Q: What does r2SCAN+rVV10 give for wurtzite-type GaN with lutetium substituted on 33.3% of the cation sites ((0001) film at -3% biaxial strain, one quasi-random Ga32Lu16N48 cell)?
A: The effective coordination number of Ga is 4.0, the average bond length of Ga is 1.947 Å, the effective coordination number of Lu is 4.0, the average bond length of Lu is 2.145 Å, the effective coordination number of N is 3.7 and the average bond length of N is 1.990 Å.

Q: What does ωB97M-V/C-PCM//B3LYP-D4 give for the aqueous cleavage of the Si-O bond of SiF3-OSiH3 (a cluster model of SiO2) by F⁻ with NH4⁺ (3 further explicit waters, etchant at 1 mol/L, its parts already together, associative path) (remark: this method missed its lab check; no saddle was found, so a constrained structure stands in for it; in ωB97M-V/SMD it lies below a neighboring minimum, so is no barrier from that side)?
A: The Gibbs free energy of the first transition state (Si-F bond formation) relative to the separated reactants at 25 °C is 30.5 kJ/mol.

Q: What does r2SCAN+rVV10 give for polar orthorhombic Hf₀.₅Zr₀.₅O₂ (space group Pca2_1) with 6.25% of the cations replaced by Y and 6.25% by Ta ((001) film at -2% biaxial strain, one quasi-random Hf14Zr14Y2Ta2O64 cell, single domain, axis 1 the long one and 3 along the polarization as counted from fluorite) (remark: not checked against measurements)?
A: The second-order elastic constant C11 is 454 GPa, the second-order elastic constant C22 is 407 GPa, the second-order elastic constant C33 is 415 GPa, the second-order elastic constant C23 is 151 GPa, the second-order elastic constant C13 is 144 GPa and the second-order elastic constant C12 is 201 GPa.

Q: What does HSE06 ΔSCF on r2SCAN geometries give for an O atom (neighbours Zn at 1.95 Å (which has 4 O), Zn at 1.96 Å (4 O), Zn at 1.97 Å (4 O), In at 2.11 Å (6 O); 2.91 Å from the defect) at an O vacancy holding one H (charge +1; as H on metal; the missing O was bonded to 2 In and 2 Zn; nearest metals Zn at 1.8 Å, In at 2.2 Å, Zn at 2.6 Å, In at 3.1 Å and Ga at 3.1 Å) in amorphous In-Ga-Zn oxide (In:Ga:Zn = 3:1:1) (remark: not checked against measurements; a learned potential made the glass; without the cell's charged background, about 0.2 eV higher per unit of positive charge)?
A: The core-electron binding energy shift ΔCEBE of O 1s from the O mean in the defect-free film is 0.14 eV.